Simulation summary

[r2SCAN+rVV10] Hg3Te2Se [No. 44]: orbital-resolved DOS at E_F for Hg 5d (eV⁻¹ per Hg atom) = 0.001, orbital-resolved DOS at E_F for Te 5s (eV⁻¹ per Te atom) = 0.00, orbital-resolved DOS at E_F for Te 5p (eV⁻¹ per Te atom) = 0.011, orbital-resolved DOS at E_F for Se 4p (eV⁻¹ per Se atom) = 0.007
[r2SCAN+rVV10] C4H10Cl3N2O2U [P-1]: bulk modulus divided by modulus of rigidity = 1.91, longitudinal wave speed c_L = 3.08 km/s, S-wave velocity V_S = 1.71 km/s, mean acoustic wave velocity = 1.91 km/s, θ_D = 244 K, minimum phonon thermal conductivity = 0.67 W m-1 K-1
[r2SCAN+rVV10] UYRb2Te4 [No. 10]: electron effective mass = 0.50 m₀
[r²SCAN] kappa-Mo4Zr9S: ε_2 at 0.5 eV excluding the intraband (Drude) term = 85, ε_2 at 0.75 eV excluding the intraband (Drude) term = 65, ε_2 at 1 eV excluding the intraband (Drude) term = 47, ε_2 at 1.25 eV excluding the intraband (Drude) term = 36, ε_2 at 1.5 eV excluding the intraband (Drude) term = 35, ε_2 at 2 eV excluding the intraband (Drude) term = 29
[HSE] AcPm2Tl3Te6 [No. 12] (remark: 4f levels left out): computed E_g^dir = 2.02 eV, computed E_g (with SOC) = 1.08 eV, computed smallest direct gap including spin–orbit coupling (SOC) = 1.83 eV
[r2SCAN + spin-orbit coupling] AcCrO4Cl [C2/m]: valence-band spin splitting = 0.00 meV, linear-in-k valence-band spin-splitting parameter = 0.00 eV Å, conduction-band spin splitting = 0.00 meV, spin-splitting parameter α of the conduction band = 0.00 eV Å
[r2SCAN+rVV10] C5H4N2O5Sr [No. 14]: elastic stiffness constant C11 = 140 GPa, elastic stiffness constant C12 = 42.1 GPa, elastic stiffness constant C13 = 34.7 GPa, elastic stiffness constant C22 = 74.8 GPa, elastic stiffness constant C23 = 33.0 GPa, elastic stiffness constant C33 = 58.5 GPa
[r2SCAN+rVV10] Rb2CePaSe4 [P2/m]: absolute local spin moment on Ce including SOC = 1.11 μB, absolute local spin moment on Pa including SOC = 1.26 μB, spin contribution to the total magnetic moment with SOC = 2.89 μB per formula unit
[r2SCAN shifted to the HSE06 gap] AgSbOS [No. 4]: RI at 589 nm (along c) = 2.66, RI (589 nm, ⊥ bc plane) = 2.79, n_b(589 nm) = 2.92
[r²SCAN] Au4Ag3Pt2 [No. 12]: plasma frequency ω_p = 5.66 eV, r.m.s. Fermi speed = 8.71 ×10⁵ m/s, product of resistivity and mean free path = 14.1 ×10⁻¹⁶ Ω m², ħω_p,min = 5.35 eV, ω_p,max = 6.10 eV, figure of merit ρλ along the optimal transport axis = 12.5 ×10⁻¹⁶ Ω m²
[r2SCAN+rVV10] UNiRbSe3 [No. 63]: magnitude of e²qQ/h at the Ni site = 22.8 MHz, position of the highest-frequency peak in the nickel NQR spectrum = 12.3 MHz
[r2SCAN+rVV10 shifted to the HSE06 gap] Cs2H2Te [No. 15]: threshold energy for direct absorption of 1 per micrometer = 3.81 eV, computed onset–gap separation (E_onset − E_gap) = 0.28 eV, threshold energy for direct absorption of 10 per micrometer = 4.04 eV, α_direct at λ = 589 nm = 0.00 per μm, theoretical maximum power conversion efficiency of a 0.5 μm thick solar cell from direct absorption = 0.2 %
[r²SCAN] ordered Sc2CuGa0.5Al0.5 [No. 166]: bulk elastic modulus = 89 GPa
[r2SCAN+rVV10] Tl3K4Cl8 [No. 12]: ρλ along the worst axis = 95.4 ×10⁻¹⁶ Ω m²
[r²SCAN] SnAu3Sb2 [No. 139]: G-modulus = 20.4 GPa, Young modulus = 56.3 GPa, Poisson's ratio = 0.38, density ρ = 11.3 g cm⁻³, bulk modulus = 79.1 GPa, universal anisotropy factor A_U = 6.5
[GW (G0W0 from r2SCAN)] CaSr5S6 [No. 12]: computed E_g^dir = 4.85 eV, quasiparticle weight at the valence band maximum = 0.78, spectral weight of the quasiparticle peak at the CBM = 0.83, computed E_g (with SOC) = 4.35 eV, computed smallest direct gap including spin–orbit coupling (SOC) = 4.84 eV